When hydrogen in rhodium with 10000 ppm of titanium at +0.75 GPa and 150°C is calculated with PBE with harmonic solubility and trapping (remark: positive pressure is hydrostatic tension), the log10 of the apparent Sieverts constant in mol m⁻³ Pa^(−1/2) is -2.78. When H in a dilute Al–Sc alloy (10000 ppm Sc) at 150 °C is calculated with PBE with harmonic solubility and trapping, the log10 of the apparent Sieverts constant in mol m⁻³ Pa^(−1/2) is -7.42.